First-principles data

When a two-dimensional crystal of In2AlGa3Se4S2 is calculated with PBE+D3(BJ) (remark: doubtful: it includes the strain energy of another functional's geometry), the alloy formation energy referenced to the corresponding InGa2Se2S and InAl2Se2S sheets is -5.586 meV per atom.
When a two-dimensional crystal of InAlGaSe2S is calculated with PBEsol, the alloy formation energy referenced to the corresponding InGa2Se2S and InAl2Se2S sheets is -8.683 meV per atom.